Calculated properties

bare (110) face of RuAl, Cl atom (bonded to Si, and to Ru of the surface; one of 2 alike) of intact adsorbed SiMe2Cl2, adsorbate coverage of 1.00 per nm² by RPBE ΔSCF on r²SCAN+rVV10 geometries (remark: its lab check passed, but had no case like this; at best metastable, as a reacted form is lower) => Cl 2p3/2 binding energy (referenced to the Fermi level, calibrated to one measured line) 200.40 eV
bare Ru(0001), Cl atom (in Cl3Ti; bonded to Ti, and to Ru of the surface; one of 2 alike) of the adsorbed product of the step TiCl4 → TiCl3* + Cl*, coverage 0.99 per nm² by r²SCAN ΔSCF on r²SCAN+rVV10 geometries (remark: its lab check passed, but had no case like this; the product may have lower forms) => Cl 2p3/2 binding energy (referenced to the Fermi level, calibrated to one measured line) 198.72 eV
adsorbate-free Mo (110) facet, Cl atom (in C10H9ClHf; bonded to Hf, and to 3 Mo of the surface) of reacted HfCp2Cl2 (split into C10H9ClHf (on Mo), H (on Mo) and Cl (on Mo)), adsorbate coverage of 0.89 per nm² by RPBE ΔSCF on r²SCAN+rVV10 geometries (remark: its lab check passed, but had no case like this; other products may be lower) => Cl 2p3/2 binding energy (referenced to the Fermi level, calibrated to one measured line) 199.75 eV
clean (0001) surface of hexagonal La2O3, Cl atom (bonded to 3 La of the surface) of the adsorbed product of the step HfCl4 → HfCl3* + Cl*, adsorbate coverage of 0.83 per nm² by HSE06 ΔSCF on r²SCAN+rVV10 geometries (remark: its lab check passed, but had no case like this; the product may have lower forms; a little less sure, as it converged slowly) => E_B(Cl 2p3/2) (adsorbate-free surface E_vac = 0, calibrated to one experimental line) 202.47 eV
bare, unpassivated (-111) surface of the monoclinic polymorph of HfO2, Cl atom (bonded to Ti, and to Hf of the surface; one of 3 alike) of intact adsorbed TiCl4, adsorbate coverage of 0.76 per nm² by HSE06 ΔSCF on r²SCAN+rVV10 geometries (remark: its lab check passed, but had no case like this) => E_B(Cl 2p3/2) (adsorbate-free surface E_vac = 0, calibrated to one experimental line) 204.31 eV
AlN(10-10), with one OH on each top Al and one H on each top N, Cl atom (no bond to the surface; accepting an H bond from N, accepting 2 H bonds from O) of reacted HCl (split into Cl (with no bond to the surface) and H (on O)), coverage 1.08 per nm² by r²SCAN ΔSCF on r²SCAN+rVV10 geometries (remark: its lab check passed, but had no case like this; the surface is metastable, as it has a lower form; other products may be lower) => E_B(Cl 2p3/2) (adsorbate-free surface E_vac = 0, calibrated to one experimental line) 202.61 eV
bare (010)-oriented β-Ga2O3 surface, Cl atom (in Cl3Hf; bonded to Hf, and to Ga of the surface; one of 2 alike) of the adsorbed product of the step HfCl4 → HfCl3* + Cl*, adsorbate coverage of 0.73 per nm² by PBEsol ΔSCF on r²SCAN+rVV10 geometries (remark: its lab check passed, but had no case like this; the surface is metastable, as it has a lower form; the product may have lower forms) => E_B(Cl 2p3/2) (adsorbate-free surface E_vac = 0, calibrated to one experimental line) 205.27 eV
adsorbate-free Rh (111) facet, Cl atom (bonded to 3 Rh of the surface) of the adsorbed product of the step HfCl4 → HfCl3* + Cl*, adsorbate coverage of 1.01 per nm² by r²SCAN ΔSCF on r²SCAN+rVV10 geometries (remark: its lab check passed, but had no case like this; the product may have lower forms) => Cl 2p3/2 binding energy (referenced to the Fermi level, calibrated to one measured line) 198.54 eV